{"formula": "rutile (TiO2)", "case": "Pd substituting for Ti, charge +1, spin 1/2, about C1 symmetry, nucleus: Ti with 6 O at 1.82 to 2.19 Å, 2.19 Å from the atom with the most spin", "xc": "HSE", "remark": "hardly checked against measurements for such a metal; a lower, rearranged state exists", "smallest-magnitude principal value of the ⁴⁷Ti hyperfine tensor [MHz]": 1.99, "⁴⁷Ti principal hyperfine coupling constant (intermediate in magnitude) [MHz]": 2.26, "principal value of A(⁴⁷Ti) with the largest magnitude [MHz]": 2.35, "core correction A_1c to the isotropic ⁴⁷Ti HFCC [MHz]": -0.77}